First-principles data

With hybrid DFT (HSE06), we obtain for near-interfacial H_i defect in an a-Hf0.5Zr0.5O2/a-SiO2 stack (1.3 Å from interface 1 in a-SiO2, bonded to 1 O for q = +1 and to 1 Si for q = -1) (remark: one site in one model; a metastable level; the H stays a proton, with its electrons on the stack's own atoms; this method missed its lab check; includes rebonding) an energy of the vertical 0 → +1 charge transition level measured from the valence band edge of amorphous Hf0.5Zr0.5O2 of 1.26 eV, a Franck-Condon shift in the final state of the 0 → +1 charge transition of 3.90 eV and a 1D configuration coordinate offset ΔQ, charge states +1/0 of 13.6 amu^½ Å.